formula; symmetry; theory; energy of mixing from CaPdSeO6 and CaPdTeO6 in the P312 structure [meV/atom]
monoclinic Pd2Ca2TeSeO12; C2, monoclinic; r²SCAN+D3(BJ)-ATM; 2.210